Simulation summary

compound; symmetry; method; mean Bader basin volume (Ta) [Å³]; mean Bader basin volume (Ni) [Å³]; mean Bader basin volume (Si) [Å³]
Ta6Ni16Si7; Fm-3m; r2SCAN; 14.1; 11.6; 10.8